| Crystal | Case | Theory | Result |
|---|---|---|---|
| the transition state of the gas-phase protolysis Al(CH3O)(CH3)2 + CH3OH → Al(CH3O)2(CH3) + CH4 | singlet path | ωB97X-D3(BJ) | interatomic distance R(H-C) of the incipient bond 1.48 angstrom; MBO of the forming H–C bond 0.39 |
| reactant complex of the gas-phase protolysis Hf(N(CH3)2)3Cp + HCOOH → Hf(N(CH3)2)3(HCOO) + CpH | singlet | ωB97X-D3(BJ) | H–C distance (bond formed in the reaction) 2.96 angstrom; MBO(H–C) for the bond formed during the reaction 0.00 |